Calculated properties

Crystal; Space group; Functional; Average Zr-site bond length (6 nearest neighbors) [angstrom]
HfZrO4; C2/m; DFT (PBE); 2.107